Computed values

When the (11-20) surface of PdCo2NiGe2 (space group P3m1) (4.0 Å film) is calculated with EV93, the electron work function is 4.05 eV. When the (001) surface of Ba2P (space group Fd-3m) (6.6 Å film) is calculated with PBEsol+D3(BJ)-ATM (remark: doubtful), the electron work function is 2.31 eV. When intermetallic LaScAgGa(110) (space group No. 216) (12.6 Å thick film) is calculated with DFT (PBEsol), the electron work function is 3.20 eV. When a (110) film of CoPt2Cu (about 8 Å thick) is calculated with hybrid DFT (HSE06), the electron work function is 4.97 eV. When the (100) surface of La6AgGa (space group I4/mmm) (10.6 Å film) is calculated with hybrid DFT (HSE06), the electron work function is 2.81 eV. We ran WC on the (110) surface of WIr (space group P4/mmm) (7.8 Å film) and found that its electron work function is 4.93 eV. When the (100) surface of LaAuGaAl2 (space group Imm2) (8.6 Å film) is calculated with hybrid DFT (HSE06), the electron work function is 4.07 eV. When intermetallic Zr2TaRh(110) (space group No. 123) (9.3 Å thick film) is calculated with DFT (PBEsol), the electron work function is 4.03 eV. When the (110) surface of Zr5MoRh4 (space group P4/mmm) (9.3 Å film) is calculated with r2SCAN+SOC, the electron work function is 3.94 eV. We ran DFT (PBEsol) on NaCl-type CeO(001) (12.3 Å thick film) and found that its electron work function is 2.24 eV. We ran BEEF-vdW on intermetallic Mg6InBi5(010) (space group No. 2) (13.1 Å thick film) and found that its electron work function is 4.25 eV. When intermetallic Y8FeGa2(110) (space group No. 12) (9.5 Å thick film) is calculated with HSE03, the electron work function is 3.11 eV.